Simulation summary

When Sc3InN4 (P-43m) is calculated with RPA@r2SCAN, the enthalpy of mixing ΔH_mix from the F-43m end members InN and ScN is -1.287 meV/atom.
When LiBS2 (I-42d) is calculated with vdW-DF2, the lowest q = 0 optical phonon frequency ν_opt (minus sign if imaginary) is 167.6 cm-1.
We ran r²SCAN on ZnCd3In2P2N8 (P1) (remark: doubtful) and found that its average ε∞ is 5.865 and its static refractive index n(0) averaged over directions is 2.422.
We ran MACE-MPA-0 (machine-learned potential) on K3ClBr2 (P-3m1) and found that its heat of formation is -1.9 eV/atom.